Calculations on the etch step (*N)2SiF2 + HF(g) → (*N)SiF3 + *NH (HF breaking the Si-N back bond, with a neighbouring group of the surface as the proton's relay; once the site has reacted with 1 HF; the site also has a dative bond to *NH) on a-Si3N4 with 4.3 NH2/nm² and 4.3 NH/nm² (at the Si that starts bonded to F at 1.64, F at 1.68, N at 1.86, N at 1.96 and N at 1.97 Å, whose 1.86 Å bond breaks, 1.16 nm² cell) with r2SCAN+rVV10 (remark: one patch of a glass that a learned potential made; one site of one small amorphous model; the surface is metastable, as it has a lower form) yield a Hirshfeld charge of the reacting F atom (at the transition state) of -0.23 e.